Calculated properties

Crystal	System	Functional	Remark	Vacuum-level shift upon adsorption (vs. the adsorbate-free surface) [eV]
a-SiO2 with OH coverage of 4.1 nm⁻²	adsorbed product of the step O-H* + O-AlMe(OiPr)* → (O)2Al(OiPr)* + CH4 (earlier: AlMe2(OiPr) monomer binds at O-H and loses Me as CH4), at a coverage of 0.69/nm²	r2SCAN on r2SCAN+rVV10 geometries	one small patch, and a learned potential made the glass; the surface is metastable, as it has a lower form; the product may have lower forms	-0.47
a-Al2O3 with OH coverage of 7.2 nm⁻²	intact adsorbed SiMe3Cl, at a coverage of 0.90/nm²	r2SCAN on r2SCAN+rVV10 geometries	one small patch, and a learned potential made the glass; the surface is metastable, as it has a lower form; at best metastable, as a reacted form is lower	-0.10
bare Si(100) slab with p(2×2) dimer buckling	reacted SiH3(NiPr2) (split into C6H16NSi (on Si) and H (on Si)), at a coverage of 0.85/nm²	r2SCAN on r2SCAN+rVV10 geometries	other products may be lower	-1.28